First-principles data

Within r2SCAN+rVV10, orthorhombic potassium pentafluorotellurate (KTeF5) (Pbcm, #57) is found to have a Fröhlich electron–LO-phonon coupling constant α for the conduction band of 4.13, an Eb of the large electron polaron of 196.1 meV, a large-polaron mass m_pol (electrons) of 2.626 m_e, a Fröhlich hole–LO-phonon coupling constant α of 7.80, an average energy of the polar LO modes of 45 meV and a static dielectric constant used in the polaron calculation of 4.4.